| compound | symmetry | system | functional | remark | formation energy in the -2 charge state with the Fermi level at the valence band maximum [eV] |
|---|---|---|---|---|---|
| Sr2CrN3 | P-1 | vacant Sr site (Vac_Sr), Wyckoff 2i, x = 0.34, y = 0.56, z = 0.3, growth conditions giving the defect its lowest formation energy | r²SCAN with HSE06 band edges | further charges may be stable | 3.93 |